Computed values

amorphous phase of InGaZnO₄ (270 K/ps quench), O atom (bonded to 1 Ga and 2 Zn; 2.79 Å from the defect) at an O vacancy holding one H (charge +1; as H on metal; the missing O was bonded to 1 In, 1 Ga and 2 Zn; nearest metals Ga at 1.9 Å, In at 2.2 Å, Zn at 2.3 Å, Zn at 2.5 Å and Zn at 3.6 Å)
functional: r²SCAN
remark: not checked against measurements; a learned potential made the glass; includes a lasting rearrangement of the glass; without the cell's charged background, about 0.2 eV higher per unit of positive charge; with the core hole its sign may differ
initial-state oxygen 1s core-electron binding energy minus its mean value in the film without defects: -0.33 eV
O 1s binding energy shift in the initial-state approximation, relative to the same atom without the defect: 0.20 eV